Formula	Symmetry	Case	Theory	Remark	Surface energy σ [J/m^2]
Ti3Mn2Rh	P-3m1	(01-12) surface	r2SCAN meta-GGA	-	2.21
Bi1 O3 Y1	R3c	(11-23) facet	r2SCAN meta-GGA	perhaps lowered by a distortion	0.94
Sc2Hf3N4	P-3m1	(10-14) surface	r2SCAN meta-GGA	-	1.84
HfN	P63/mmc	(10-11) surface	r2SCAN meta-GGA	-	2.33